1. tetragonal Co₅Al₄Ge (P4/mmm, no. 123): MACE-MPA-0 (machine-learned potential) shear modulus (Hill average) 101.2 GPa, Young's modulus (Hill average) 258.2 GPa, elastic constant C11 289.3 GPa, elastic constant C12 147.7 GPa, elastic constant C13 140.0 GPa, elastic constant C33 296.3 GPa
2. trigonal CdZrSeO₆ (P312, no. 149): MACE-MPA-0 (machine-learned potential) shear modulus (Hill average) 31.88 GPa, Young's modulus (Hill average) 85.93 GPa, elastic constant C11 196.4 GPa, elastic constant C12 107.2 GPa, elastic constant C13 49.53 GPa, elastic constant C33 107.8 GPa
3. rhombohedral ordered Ba₀.₅Ca₀.₅F (R3̄m, no. 166): SOGGA shear modulus (Hill average) 18.01 GPa, Young's modulus (Hill average) 47.20 GPa, elastic constant C11 66.77 GPa, elastic constant C12 29.90 GPa, elastic constant C13 27.32 GPa, elastic constant C33 70.83 GPa
4. Cd3Hg2S2Te3 (Imm2): DFT (PBEsol) shear modulus (Hill average) 14.98 GPa, Young's modulus (Hill average) 40.60 GPa, Poisson's ratio (Hill average) 0.355, longitudinal speed of sound in a polycrystal 3.198 km/s, transverse speed of sound in a polycrystal 1.515 km/s, elastic Debye temperature 163.0 K
5. wolframite-type gallium tantalate: DFT (PBEsol) shear modulus (Hill average) 89.14 GPa, Young's modulus (Hill average) 234.6 GPa, Poisson's ratio (Hill average) 0.316, longitudinal speed of sound in a polycrystal 6.350 km/s, transverse speed of sound in a polycrystal 3.295 km/s
6. hexagonal CsAgTe (P6₃/mmc, no. 194): SevenNet-l3i5 (machine-learned potential) shear modulus (Hill average) 10.57 GPa, Young's modulus (Hill average) 26.75 GPa, elastic constant C11 48.83 GPa, elastic constant C12 19.62 GPa, elastic constant C13 7.67 GPa, elastic constant C33 22.00 GPa
7. tetragonal ordered CaS₀.₂₅Se₀.₇₅ (P4/mmm, no. 123): DFT (PBEsol) shear modulus (Hill average) 36.20 GPa, Young's modulus (Hill average) 88.76 GPa, elastic constant C11 99.88 GPa, elastic constant C12 42.28 GPa, elastic constant C13 19.66 GPa
8. monoclinic Al₄NP₂As (Cm, no. 8): MACE-MPA-0 (machine-learned potential) shear modulus (Hill average) 41.31 GPa, Young's modulus (Hill average) 108.8 GPa, Poisson's ratio (Hill average) 0.317, Vickers hardness (empirical estimate) 6.238 GPa, longitudinal speed of sound in a polycrystal 7.233 km/s, transverse speed of sound in a polycrystal 3.746 km/s